SiHCl3(ads) → SiHCl2(ads) + Cl(ads) on Si-terminated TaSi2(10-12), N(CH3)2-precovered at 3.9 nm⁻², 1.53 nm² of surface per periodic cell / RPBE//rev-vdW-DF2 (remark: the layer rearranges into a higher form than its reference, and a lower one may exist; the barrier may be too low, as DFT didn't follow the whole path) / reverse activation barrier from the separately adsorbed products: 0.31 eV
reaction Si2H6* → SiH3SiH2* + H* on Si-terminated CoSi2(111) precovered with 2.7 Me-amd per nm², 1.49 nm² cell, Me-amd: N,N'-dimethylacetamidinate / RPBE//rev-vdW-DF2 (remark: the layer rearranges into a lower form than its reference; the layer rearranges into a higher form than its reference, and a lower one may exist; the layer has a lower arrangement that the search missed) / reverse activation barrier from the separately adsorbed products: 0.83 eV
SiHCl3* → SiHCl2* + Cl* over Si-terminated tetragonal MoSi2(112) in the presence of 1.8 C6H6 per nm², 1.65 nm² of surface per periodic cell / optB88-vdW//rev-vdW-DF2 (remark: the same calculation in rev-vdW-DF2 missed its lab check on clean surfaces' barriers; an adsorbed state may be short-lived; a lower path may have been missed; the saddle is mainly another motion than the bond's breaking) / reverse activation barrier from the separately adsorbed products: 1.45 eV
fluorine-assisted abstraction N2H4* + F* → NH2NH* + HF* on Rh(111) precovered with 9.9 F per nm², 1.01 nm² of surface per periodic cell / RPBE//rev-vdW-DF2 (remark: an adsorbed state may be short-lived) / reverse activation barrier from the separately adsorbed products: 0.66 eV